DFT results

Ti$_3$MoCo$_2$ intermetallic [P4/mmm]; EAM (force field); frequency of the lowest Γ-point optical mode (negative values denote imaginary frequencies) 117.2 cm-1
Sc$_3$AsTe$_3$ [P2$_1$/m]; SevenNet-0 (machine-learned potential); frequency of the lowest Γ-point optical mode (negative values denote imaginary frequencies) 37.09 cm-1